DFT results

Formula & System & Method & Remark & Result \\
\hline
a-Zn₃₂In₁₄.₄O₅₃.₆ & - & r2SCAN+rVV10 & a learned potential made the glass & ion-clamped dielectric constant 4.54; static dielectric constant ε_0 13.6 \\
a-Al₁₅.₃Na₁₃.₂Si₇.₂Zr₆.₈O₅₇.₅ & - & r2SCAN+rVV10 & a learned potential made the glass & mean Z*_Al 2.64 e; mean Z*_Na 1.10 e; mean Z*_O -1.84 e; mean Z*_Si 3.06 e; mean Z*_Zr 4.29 e \\
a-Al₂HfO₅ & Zn replacing Al (Zn_Al), site-averaged, E_F at VBM, referenced to hcp Zn and fcc Al & r²SCAN & the same calculation in HSE06 failed its lab check; a learned potential made the glass & formation energy for q = 0 6.04 eV; formation energy for q = -1 6.51 eV \\
a-GeSiSe (atomic ratio Ge:Si:Se = 40:27:33) & - & r2SCAN+rVV10 & a learned potential made the glass & ion-clamped dielectric constant 11.7; static dielectric constant ε_0 16.3 \\
amorphous Hf67Al33 oxynitride with 14% N & - & r2SCAN+rVV10 & a learned potential made the glass & vibrational specific heat (harmonic, T = 500 K) 0.381 kJ/(kg K); vibrational specific heat (harmonic, T = 600 K) 0.396 kJ/(kg K) \\
a-GeTeS (atomic ratio Ge:Te:S = 9:71:20) & - & r2SCAN+rVV10 & a learned potential made the glass; the alloy has partly unmixed; this method failed its lab check; its conductivities tend to be low & 600 K thermal conductivity by the Allen-Feldman (AF) method 0.141 W/m-K \\
a-Si₂₀.₈La₈.₆Al₆.₅O₆₄.₂ & - & r²SCAN & a learned potential made the glass & energy of formation -3.157 eV per atom \\
a-Hf₂₉.₉Y₄.₁O₆₆ & - & r2SCAN+rVV10 & a learned potential made the glass; this method failed its lab check; its conductivities tend to be low & 600 K thermal conductivity by the Allen-Feldman (AF) method 0.989 W/m-K \\
amorphous Al72Si28 oxynitride with 40% N & - & r²SCAN & a learned potential made the glass & static dielectric constant ε_0 8.324 \\
FeCoP metallic glass (atomic ratio Fe:Co:P = 72:18:10) & - & r²SCAN & a learned potential made the glass; some cells are partly ordered & dens. 7.57 g cm⁻³ \\
amorphous SiO2 & Mg on Si's site, mean over sites, Fermi level at the valence band's top, against hcp Mg and Si & r²SCAN & the same calculation in HSE06 failed its lab check; a learned potential made the glass & formation energy for q = 0 5.94 eV; formation energy for q = -1 7.82 eV; formation energy for q = -2 10.86 eV \\
a-Al₂₇.₇Zr₁₀.₂O₆₂ & - & r2SCAN+rVV10 & a learned potential made the glass; this method failed its lab check; its conductivities tend to be low & 100 K thermal conductivity by the Allen-Feldman (AF) method 0.498 W/m-K; 150 K thermal conductivity by the Allen-Feldman (AF) method 0.771 W/m-K; 200 K thermal conductivity by the Allen-Feldman (AF) method 0.983 W/m-K; 250 K thermal conductivity by the Allen-Feldman (AF) method 1.14 W/m-K; 400 K thermal conductivity by the Allen-Feldman (AF) method 1.40 W/m-K; 500 K thermal conductivity by the Allen-Feldman (AF) method 1.49 W/m-K \\
a-GeSeS (atomic ratio Ge:Se:S = 33:37:30) & - & r2SCAN+rVV10 & a learned potential made the glass & vibrational specific heat (harmonic, T = 500 K) 0.384 kJ/(kg K); vibrational specific heat (harmonic, T = 600 K) 0.388 kJ/(kg K) \\
a-Zr₂₉.₉Ta₃O₆₇.₂ & - & r2SCAN+rVV10 & a learned potential made the glass; this method failed its lab check; its conductivities tend to be low & 100 K thermal conductivity by the Allen-Feldman (AF) method 0.494 W/m-K; 150 K thermal conductivity by the Allen-Feldman (AF) method 0.710 W/m-K; 200 K thermal conductivity by the Allen-Feldman (AF) method 0.864 W/m-K; 250 K thermal conductivity by the Allen-Feldman (AF) method 0.971 W/m-K; 400 K thermal conductivity by the Allen-Feldman (AF) method 1.14 W/m-K; 500 K thermal conductivity by the Allen-Feldman (AF) method 1.19 W/m-K \\
a-Si₁₈.₅Al₁₀.₆P₅.₁O₆₅.₈ & - & r2SCAN+rVV10 & a learned potential made the glass & mass density ρ_m 2.342 g cm⁻³; modulus of elasticity 70.422 GPa; mean cationic coordination number ⟨CN⟩ 4.034; avg. bond length 1.651 Å; formation energy E_f -2.923 eV per atom \\
amorphous Sb39Ag5Se56 & - & r2SCAN+rVV10 & a learned potential made the glass; this method failed its lab check; its conductivities tend to be low & κ_AF at 300 K 0.176 W/m-K; thermal diffusivity κ/(ρc) at 300 K 0.131 mm²/s \\